r2SCAN+rVV10, from the elastic constants run on AcPt2Pb [Pmma] finished: polycrystalline longitudinal sound velocity = 3.01 km s⁻¹, polycrystalline transverse sound velocity = 1.49 km s⁻¹, elastic Debye temperature = 169 K
r2SCAN, from the elastic constants run on ZnBe2O3 [Cmc21, #36] finished: polycrystalline longitudinal sound velocity = 8.80 km s⁻¹, polycrystalline transverse sound velocity = 4.98 km s⁻¹, elastic Debye temperature = 818 K